MgPd6Ag5 [Cmmm], (010) surface, 6.0 Å film; MS0 (remark: doubtful); density of states within about 0.2 eV of the Fermi energy 0.591 states/eV per atom
Cu7Ag2 [I4/mmm], (1 0 1) facet, 10.9 Å thick film; DFT-HSE06; density of states within about 0.2 eV of the Fermi energy 0.223 states/eV per atom
Ni3CoRu2 [P3m1], (11-20) facet, 3.9 Å thick film; DFT-HSE06; density of states within about 0.2 eV of the Fermi energy 0.262 states/eV per atom; near-E_F spin polarization 15.11 %; maximum spin magnetic moment on a single atom 2.228 μ_B
Bi3Te2Se2 [C2/m]; r2SCAN+SOC; density of states within about 0.2 eV of the Fermi energy 0.334 states/eV per atom
Mo11V [Immm], (0 0 1) facet, 19.8 Å thick film; HSEsol; density of states within about 0.2 eV of the Fermi energy 0.520 states/eV per atom
Sn2In2Ag [I4mm], (1 0 0) facet, 13.0 Å thick film; DFT (LDA); density of states within about 0.2 eV of the Fermi energy 0.462 states/eV per atom
Al3Au2NiZrSc2 [Amm2]; DFT-PBEsol; density of states within about 0.2 eV of the Fermi energy 0.417 states/eV per atom; Voigt–Reuss–Hill shear modulus 60.81 GPa; VRH-averaged elastic modulus E 157.3 GPa; Poisson's ratio (Voigt–Reuss–Hill average) 0.293; polycrystalline P-wave velocity 5.204 km/s; polycrystalline transverse sound velocity 2.815 km/s
CrMoNbTa [F-43m]; DFT-HSE06; density of states within about 0.2 eV of the Fermi energy 0.629 states/eV per atom; avg. Fermi velocity v_F 7.072 10⁵ m/s
AlPd4 [P2_13], (0 0 1) facet, 13.2 Å thick film; DFT (LDA); density of states within about 0.2 eV of the Fermi energy 0.560 states/eV per atom
Mg6PtGa2 [P-62m], (10-10) surface, 20.1 Å film; BEEF-vdW; density of states within about 0.2 eV of the Fermi energy 0.410 states/eV per atom
Ti2Ta [P6/mmm], (10-11) surface, 4.5 Å film; r2SCAN+SOC (remark: doubtful: the cells may differ in a second way, such as a distortion that only some of them made, so their differences needn't come from the stated change); density of states within about 0.2 eV of the Fermi energy 1.752 states/eV per atom
Ag2ClF2 [Fddd]; DFT-PBEsol; density of states within about 0.2 eV of the Fermi energy 0.607 states/eV per atom